Calculated properties

[harmonic transition-state theory on rev-vdW-DF2] formation of cyclo[CH2CH2CHCHCH]* and H* from cyclo[CH2CH2CH2CHCH]* on the Rh(211) facet (remark: this method missed its lab check on barriers): log10 of the forward rate constant in s⁻¹ at 200 °C = 11.8, log10 of the forward rate constant in s⁻¹ at 300 °C = 12.1, log10 of the forward rate constant in s⁻¹ at 400 °C = 12.3, log10(k_rev/s⁻¹) at 300 °C, per site at unit coverages = 7.3, base-10 logarithm of the reactive sticking coefficient at 300 °C = 0.0
[r²SCAN ΔSCF] amorphous InGaZnO4 (cooled at 270 K/ps), O atom (neighbours Zn at 2.01 Å (which has 3 O), Ga at 2.02 Å (4 O), Zn at 2.08 Å (4 O), In at 2.19 Å (5 O); 2.51 Å from the defect) at an O vacancy holding one H (charge +1; as H on metal; the missing O was bonded to 1 In, 1 Ga and 1 Zn; nearest metals Ga at 1.8 Å, Zn at 1.9 Å, In at 2.2 Å, Zn at 3.2 Å and Ga at 3.2 Å) (remark: not checked against measurements; a learned potential made the glass; without the cell's charged background, about 0.2 eV higher per unit of positive charge): O 1s BE shift vs. mean O BE of the defect-free film = -0.08 eV
[DD-PBE0 on HSE06 geometries] α-quartz SiO2 [P3221], P on Si's site next to interstitial O, charge 0, spin 1/2, about C2 symmetry, nucleus: Si with 4 O at 1.60 to 1.64 Å, 4.04 Å from the atom with the most spin, mean of 2 alike: net unpaired spin inside the atomic Voronoi polyhedron = 0.000 electrons
[DFT (r2SCAN)] molybdenum (Mo) [Im-3m, no. 229], 1/2[1-11](110) slip, under 3% tensile strain along the plane's normal, counting the work against that constant stress: modulus of the Burgers vector for this slip = 2.729 Å